First-principles data

r²SCAN run on xenotime-type EuAsO₄ finished: on-site magnetic moment m_Eu = 5.93 μB
r²SCAN run on Fe₅Co₂ (No. 12) finished: on-site magnetic moment m_Co = 2.03 μB
r²SCAN run on HfNiRh₄Zn₂ (No. 123) finished: on-site magnetic moment m_Hf = -0.07 μB, on-site magnetic moment m_Ni = 1.17 μB, on-site magnetic moment m_Rh = 0.35 μB
r²SCAN run on Ni5PtSe8 (F-43m) finished: on-site magnetic moment m_Pt = -0.09 μB
r2SCAN+rVV10 run on Cs₂LaCeS₄ (No. 10) finished: on-site magnetic moment m_Ce = 1.00 μB
r2SCAN+U run on TlNiP₃O₉ (No. 146) finished: on-site magnetic moment m_Ni = 1.75 μB
r²SCAN run on Fe₆Ga₂C (No. 123) finished: on-site magnetic moment m_Ga = -0.04 μB, on-site magnetic moment m_C = -0.04 μB
r2SCAN+U run on K₂TlCeBr₆ (No. 14) finished: on-site magnetic moment m_Ce = 1.01 μB
r2SCAN+U run on CaMnRuO₆ (No. 149) finished: on-site magnetic moment m_Mn = 2.53 μB, on-site magnetic moment m_Ru = -1.06 μB, on-site magnetic moment m_O = -0.06 μB
r²SCAN run on VPd₈Cu₂ (No. 12) finished: on-site magnetic moment m_V = 1.41 μB
r2SCAN+U run on Cs2LiCrO4 (Cc) finished: on-site magnetic moment m_Cr = 0.77 μB
r2SCAN+U run on Be₂FeF₆ (No. 15) finished: on-site magnetic moment m_Fe = 3.46 μB